Simulation summary

r2SCAN gives the 121Sb nuclear gamma resonance (NGR) spectrum of HfZrCSb (space group P6_3mc) a chemical isomer shift of antimony with respect to InSb of 0.42 mm/s, a Sb quadrupole interaction eQV_zz of 8.21 mm/s, an antimony electric field gradient (Vzz) of -18.7 ×10²¹ V/m² and a η of the EFG at Sb of 0.00.
r²SCAN+rVV10 predicts that Ra3TiS5 (space group I4/mcm) has a m*_DOS (electrons) of 2.3 m₀, a conduction band effective density of states Nc at 300 K of 9e+19 cm⁻³, an energy difference between the first and second conduction bands of 0.20 eV, a mh of 1.1 m₀, a mdh* of 2.2 m₀ and a NV (300 K) of 8.2e+19 cm⁻³.
r²SCAN+rVV10 gives C14H13N5O5S (space group P-1) a hole effective mass at 3° from the b axis of 4.5 m₀ and an effective mass of holes at 14° to the bc-plane normal of 50 m₀.
r²SCAN+U predicts that YCrIrO6 (space group P-31c) has a volume per atom of 12.0 Å³ per atom.
r2SCAN gives Pd7SbAs2 (space group I4/mmm) a DOS at EF with SOC of 0.52 per eV per atom.
r2SCAN gives CaSc3 (space group P-6m2) a formation energy of 0.12 eV atom⁻¹.
r²SCAN with spin–orbit coupling gives Ca2RhNbO6 (space group P21/c) a r²SCAN bandgap including SOC of 1.33 eV.
r2SCAN predicts that Hf2CuAs3 (space group P-4m2) has an ωp of 4.36 eV, an RMS Fermi velocity of 6.35 ×10⁵ m/s, an electrical resistivity times electron MFP of 18.8 ×10⁻¹⁶ Ω m², an ωp,min of 2.42 eV, a largest intraband plasma frequency of 5.06 eV and a resistivity scaling figure of merit ρλ for the best axis of 15.0 ×10⁻¹⁶ Ω m².
r2SCAN gives K2Ti4O9 (space group C2/m) a K/G of 2.06, a longitudinal elastic wave velocity (vl) of 6.11 km/s, a transverse acoustic velocity of 3.32 km/s, a vm of 3.70 km/s, a T_Debye of 465 K and a κ_min of 1.3 W/m·K.
r2SCAN predicts that Y6O5F8 (space group P2_1/c) has an yttrium 4d occupation number per atom of 1.1, a DOS-weighted average of E − E_VBM over occupied Y 4d states of -2.98 eV, an oxygen 2p occupation number per atom of 4.9, a DOS-weighted average of E − E_VBM over occupied O 2p states of -1.42 eV, a fluorine 2p occupation number per atom of 5.6 and a DOS-weighted average of E − E_VBM over occupied F 2p states of -4.13 eV.
r2SCAN gives AuGeSi (space group Pmm2) a resistivity × MFP, worst axis of 249 ×10⁻¹⁶ Ω m².
r2SCAN predicts that Cs3RuF7 (space group P4/mbm) has a ΔE to next VB (same spin) of 0.00 eV and a magnitude of the VBM offset between spin channels of 0.71 eV.
r2SCAN gives VCo5Ga2 (space group I4/mmm) a bulk elastic modulus of 175 GPa.
r²SCAN+U predicts that Ba6ZnMn2Cl6F12 (space group P-3) has an average volume of barium atoms by Bader partitioning of 23.5 Å³, an average volume of zinc atoms by Bader partitioning of 10.4 Å³, an average volume of manganese atoms by Bader partitioning of 10.8 Å³, an average volume of chlorine atoms by Bader partitioning of 27.9 Å³ and an average volume of fluorine atoms by Bader partitioning of 14.6 Å³.
r2SCAN gives La5Si2Sb (space group I4/mcm) an antimony 5s occupation number per atom of 1.5, an occupied Sb 5s band center relative to the Fermi level of -9.41 eV, an antimony 5p occupation number per atom of 3.7 and an occupied Sb 5p band center relative to the Fermi level of -2.72 eV.
r2SCAN predicts that GdYCu2O4 (space group P-3m1) has a m*_DOS (electrons) of 2.0 m₀, a conduction band effective density of states Nc at 300 K of 6.9e+19 cm⁻³, an energy separation to the next conduction band of the same spin of 0.00 eV, a mh of 4.3 m₀, a mdh* of 13 m₀ and a NV (300 K) of 1.2e+21 cm⁻³.